Simulation summary

- C4Ti3W (space group I4/mmm, No. 139): r²SCAN enthalpy of formation -0.79 eV/atom
- RhTc3 (space group P63/mmc, No. 194): r²SCAN enthalpy of formation -0.18 eV/atom
- GeK2O6Te (space group Imma, No. 74): r²SCAN enthalpy of formation -1.56 eV/atom
- Ti2AsTe2 (space group R-3m): r²SCAN enthalpy of formation -0.92 eV/atom
- Hf4NbSn3 (space group I4/mcm): r²SCAN enthalpy of formation -0.40 eV/atom
- tau4-Al3FeSi2 (space group Pbcn, No. 60): PBEsol enthalpy of formation -0.30 eV/atom
- ordered In0.75Al0.25P (space group P-43m, No. 215): HSE06 enthalpy of formation -0.43 eV/atom
- orthorhombic CoLa2O4: r2SCAN+U enthalpy of formation -3.03 eV/atom